Calculations on EuRuIrP2 [P3221] with PBE+U yield a ΔEf of -0.9 eV/atom.

Calculations on a 2D slab of TiSSe with WC (remark: doubtful: it includes the strain energy of another functional's geometry) yield a ΔEf of -1.3 eV/atom.

Calculations on Hf4S5Se3 [Cm] with GGA-PBEsol yield a ΔEf of -1.5 eV/atom.

Calculations on BaCaNb2O6 [Pmm2] with GGA-PBEsol yield a ΔEf of -2.9 eV/atom.